DFT results

Within r²SCAN+rVV10, a substitutional Ge impurity at the Mo site (GeMo) in 2H-molybdenum(IV) telluride is found to have a distance from the Ge atom to its nearest neighbour, Te (charge +2) of 2.69 Å, a displacement of the Ge atom from the lattice site (charge +2) of 1.07 Å, a distance from the Ge atom to its nearest neighbour, Te (charge 0) of 2.69 Å, a displacement of the Ge atom from the lattice site (charge 0) of 0.95 Å, a distance from the Ge atom to its nearest neighbour, Te (charge -1) of 2.68 Å and a displacement of the Ge atom from the lattice site (charge -1) of 0.88 Å.